DFT results

Hg0.4375Cd0.5625Te/Cd0.5625Mg0.4375Te heterostructure (substrate: CdTe(001)) by HSE06 + spin-orbit coupling => barrier height for electrons going from the first layer to the second layer 0.927 eV, barrier height for holes going from the first layer to the second layer 0.497 eV, calculated bandgap of the first layer 0.516 eV, calculated bandgap of the second layer 1.941 eV
CaF2 on Si(111) with B incorporated on Si sites at the interface, incorporated dose: 1.95x10^14 at/cm2 by r²SCAN (remark: includes band bending; an idealized interface; this method failed its lab check) => upward shift of the CaF2 band edges relative to silicon caused by the dopant 0.36 eV
Mo(110) in contact with HfC(001) by r²SCAN+rVV10 => ideal work of separation (W_sep) 3.44 J m-2, work of adhesion (capped at twice the metal surface energy) 3.44 J m-2, Young–Dupré contact angle 89 deg, interfacial separation 1.77 Å
a-ZrO2–NbY interface by r²SCAN (remark: a learned potential made the glass) => separated-electrode WF 3.098 eV, unrelaxed interfacial separation energy per unit area 4.156 J m-2
Ce(111) in contact with Sr-terminated SrHfO3(101) by r²SCAN+rVV10 => interfacial separation 2.87 Å
Mo(111) (Im-3m)/YOF(0001) (R-3m) interface by r²SCAN+rVV10 with HSE06 band edges (remark: this method failed a lab check: a barrier's change between two metals on one substrate) => n-type barrier height 2.07 eV, p-type barrier height 4.59 eV
Rb2O(100) (Fm-3m) grown on GaSb(110) (F-43m) by r²SCAN+rVV10 with HSE06 band edges => barrier height for holes going from the film to the substrate -0.10 eV, barrier height for electrons going from the substrate to the film 2.04 eV
Ag2BaGeS4(001) (I-42m) on a MgTa2O6(100) (P4_2/mnm) substrate by r²SCAN+rVV10 => separation work 0.59 J m-2, minimum interfacial distance 2.40 Å, interface dipole potential -0.88 eV
a-HfO2–crystalline Pt interface, with 2 O/nm² at the interface by r²SCAN (remark: a learned potential made the glass; this method failed its lab check) => effective work function of the metal on the dielectric 5.837 eV
LaAlO3(0001) (R-3c) grown on BaNiO3(10-10) (P6_3/mmc) by r²SCAN+rVV10 with HSE06 band edges => barrier height for holes going from the film to the substrate -0.37 eV, barrier height for electrons going from the substrate to the film 1.68 eV
Rh(111) in contact with TaN-terminated Ta2N(10−11) by r²SCAN+rVV10 => interfacial separation 1.96 Å
Rh(001) in contact with α-silicon nitride-type Si3N4(10−10) by r²SCAN+rVV10 => interfacial separation 1.37 Å